First-principles data

Q: What does DFT-HSE06 give for Ra2LuTaO6 (Fm-3m)?
A: The V/N is 15.2 Å3/atom.

Q: What does DFT-r2SCAN give for IrGa3 (P6_3/mmc)?
A: The theoretical density is 10.51 g/cm^3, the formation energy with respect to competing phases is 119 meV atom⁻¹, the cohesive energy (E_coh) is 4.20 eV/atom and the density of states at the Fermi level is 0.32 per eV per atom.

Q: What does phonons alone in PBEsol, at 300 K give for CaRuB4 (Cmmm)?
A: The electron mean free path at 300 K is 8.6 nm.

Q: What does DFT-r2SCAN give for Mg2TaN3 (Cc)?
A: The magnetic moment is 0.00 μB/atom.

Task: estimate the DFT-r2SCAN result for matlockite lead chloride fluoride.
Answer: maximum zone-center phonon frequency without the nonanalytic correction 293 1/cm, position of the strongest Raman peak between 120 and 400 cm⁻¹ 163 1/cm, absolute Raman efficiency of the dominant line in the 120–400 cm⁻¹ window 174.6 10⁻⁹ per cm and steradian, total Raman efficiency S_tot in the 120–400 cm⁻¹ window without LO lines 388.1 10⁻⁹ per cm and steradian and integrated intensity of the strongest Raman peak between 120 and 400 cm⁻¹ relative to the whole spectrum 38 %

Q: What does DFT-HSE06 give for BeAs2 (I4122)?
A: The calculated band gap is 1.51 eV.

Task: estimate the DFT-PBEsol result for NaBH3 (C2/m).
Answer: calculated minimum direct band gap 4.73 eV

Task: estimate the anisotropic Eliashberg theory in r2SCAN result for Rh2GeAs (Pmn2_1).
Answer: T_c (anisotropic Eliashberg, r2SCAN) 0.0 K